## HfO(SO$_{4}$) (C2/c)
r²SCAN results
nearest neighbours (S–O): 1.45 Å
nearest neighbours (Hf–O): 1.91 Å

## LiMnV(PO$_{4}$)$_{3}$ (P$\bar{1}$)
r2SCAN+U results
nearest neighbours (P–O): 1.48 Å
nearest neighbours (V–O): 1.80 Å
nearest neighbours (Li–O): 1.90 Å
nearest neighbours (Mn–O): 1.90 Å

## intermetallic Nb$_{6}$IrSn (Pm$\bar{3}$)
r²SCAN results
nearest neighbours (Nb–Nb): 2.53 Å
nearest neighbours (Nb–Ir): 2.90 Å
nearest neighbours (Nb–Sn): 2.94 Å

## monoclinic CeCu3Cl8 (C2/m)
r2SCAN+rVV10 results
nearest neighbours (Cu–Cl): 2.32 Å
nearest neighbours (Ce–Cl): 2.66 Å

## La3CuZn3 (Imm2)
r²SCAN results
nearest neighbours (Cu–Zn): 2.55 Å
nearest neighbours (Zn–Zn): 2.69 Å
nearest neighbours (La–Cu): 3.05 Å
nearest neighbours (La–Zn): 3.13 Å

## silver arsenide Ag$_{2}$As$_{3}$ (C2/m)
r²SCAN results
nearest neighbours (As–As): 2.41 Å
nearest neighbours (Ag–As): 2.48 Å

## barium lanthanum germanide BaLaGe$_{2}$ (Cmcm)
r²SCAN results
nearest neighbours (Ge–Ge): 2.58 Å
nearest neighbours (La–Ge): 3.22 Å
nearest neighbours (Ba–Ge): 3.44 Å

## C$_{11}$H$_{15}$NO (P$\bar{1}$)
r2SCAN+rVV10 results
nearest neighbours (H–N): 1.02 Å
nearest neighbours (C–H): 1.08 Å
nearest neighbours (C–O): 1.24 Å
nearest neighbours (C–C): 1.39 Å

## intermetallic Ba$_{8}$AgIn$_{2}$ (C2/m)
r²SCAN results
nearest neighbours (Ba–In): 3.55 Å
nearest neighbours (Ba–Ag): 3.56 Å

## intermetallic ScNbFeRu (P4mm)
r²SCAN results
nearest neighbours (Nb–Fe): 2.62 Å
nearest neighbours (Nb–Ru): 2.71 Å
nearest neighbours (Sc–Ru): 2.78 Å

## YbCmO$_{4}$ (R$\bar{3}$m)
r²SCAN results
nearest neighbours (Cm–O): 2.21 Å
nearest neighbours (Yb–O): 2.28 Å

## intermetallic La$_{4}$MgRh (F$\bar{4}$3m)
r²SCAN results
nearest neighbours (La–Rh): 2.95 Å
nearest neighbours (Mg–Mg): 3.17 Å
nearest neighbours (La–Mg): 3.51 Å

## C12H16N2O5S (P-1)
r2SCAN+rVV10 results
nearest neighbours (H–N): 1.02 Å
nearest neighbours (H–O): 1.03 Å
nearest neighbours (C–H): 1.08 Å
nearest neighbours (C–O): 1.22 Å
nearest neighbours (C–C): 1.38 Å
nearest neighbours (O–S): 1.44 Å

## intermetallic Hf$_{2}$Pd$_{9}$Au (P4/mmm)
r²SCAN results
nearest neighbours (Hf–Pd): 2.74 Å
nearest neighbours (Pd–Pd): 2.79 Å
nearest neighbours (Pd–Au): 2.81 Å

## intermetallic MgAu$_{14}$Sn (Amm2)
r²SCAN results
nearest neighbours (Mg–Au): 2.88 Å
nearest neighbours (Au–Au): 2.89 Å
nearest neighbours (Au–Sn): 2.90 Å

## Rb6ThF12 (R-3)
r²SCAN results
nearest neighbours (Th–F): 2.24 Å
nearest neighbours (F–F): 2.42 Å
nearest neighbours (Rb–F): 2.74 Å

## cesium potassium bromide Cs$_{3}$KBr$_{4}$ (Cmmm)
r2SCAN+rVV10 results
nearest neighbours (K–Br): 3.39 Å
nearest neighbours (Cs–Br): 3.54 Å

## Sr2CuAu2 (C2/m)
r²SCAN results
nearest neighbours (Cu–Au): 2.56 Å
nearest neighbours (Sr–Au): 3.17 Å
nearest neighbours (Sr–Cu): 3.24 Å

## intermetallic MnPt$_{4}$Zn$_{3}$ (I4/mmm)
r²SCAN results
nearest neighbours (Pt–Zn): 2.65 Å
nearest neighbours (Mn–Pt): 2.69 Å

## calcium copper antimonide CaCu$_{6}$Sb$_{2}$ (P4/mmm)
r²SCAN results
nearest neighbours (Cu–Cu): 2.48 Å
nearest neighbours (Cu–Sb): 2.59 Å
nearest neighbours (Ca–Sb): 3.37 Å

## HfAlB4 (P6/mmm)
r²SCAN results
nearest neighbours (B–B): 1.76 Å
nearest neighbours (Al–B): 2.39 Å
nearest neighbours (Hf–B): 2.54 Å

## Rb3KVCl6 (R-3c)
r2SCAN+U+rVV10 results
nearest neighbours (V–Cl): 2.53 Å
nearest neighbours (K–Cl): 3.04 Å
nearest neighbours (Rb–Cl): 3.27 Å

## Fe4RhPd4 (I4/mmm)
r²SCAN results
nearest neighbours (Fe–Pd): 2.59 Å
nearest neighbours (Fe–Rh): 2.62 Å

## ZrS2 (P63/mmc)
r2SCAN+rVV10 results
nearest neighbours (Zr–S): 2.56 Å

## Rb2PdRh2S4 (Fmmm)
r²SCAN results
nearest neighbours (Rh–S): 2.34 Å
nearest neighbours (Pd–S): 2.35 Å
nearest neighbours (Rb–S): 3.54 Å

## intermetallic SrMgAg$_{2}$In$_{2}$ (P$\bar{3}$m1)
r²SCAN results
nearest neighbours (Ag–In): 2.75 Å
nearest neighbours (Mg–Ag): 3.03 Å
nearest neighbours (Sr–In): 3.52 Å

## magnesium scandium selenide MgScSe$_{2}$ (P$\bar{3}$m1)
r²SCAN results
nearest neighbours (Sc–Se): 2.69 Å
nearest neighbours (Mg–Se): 2.73 Å

## SrTh(CN2)3 (R3)
r²SCAN results
nearest neighbours (C–N): 1.22 Å
nearest neighbours (Th–N): 2.39 Å
nearest neighbours (Sr–N): 2.61 Å

## cadmium indium fluoride CdInF$_{3}$ (C2/m)
r2SCAN+rVV10 results
nearest neighbours (Cd–F): 2.26 Å
nearest neighbours (In–F): 2.40 Å

## intermetallic Ti$_{2}$MnRu (P4/mmm)
r²SCAN results
nearest neighbours (Ti–Mn): 2.62 Å
nearest neighbours (Ti–Ru): 2.64 Å

## intermetallic Ti$_{3}$Nb$_{3}$Au$_{2}$ (R32)
r²SCAN results
nearest neighbours (Ti–Nb): 2.57 Å
nearest neighbours (Ti–Au): 2.83 Å

## cesium lithium plutonium fluoride Cs$_{2}$LiPuF$_{6}$ (Fm$\bar{3}$m)
r²SCAN results
nearest neighbours (Li–F): 2.17 Å
nearest neighbours (Pu–F): 2.29 Å
nearest neighbours (Cs–F): 3.15 Å